First-principles data

DFT (PBEsol) run on As1 Ga4 P1 Sb2 (#156) finished: Voigt–Reuss–Hill shear modulus = 34.18 GPa, Young's modulus (Voigt–Reuss–Hill average) = 86.30 GPa, elastic stiffness constant C11 = 108.0 GPa, elastic stiffness constant C12 = 42.58 GPa, elastic stiffness constant C13 = 27.16 GPa, elastic stiffness constant C33 = 135.4 GPa
mTASK run on Ir1 Li1 Se2 (#166), (11-20)-plane biaxial strain: +1.5% finished: calculated band-gap energy = 1.57 eV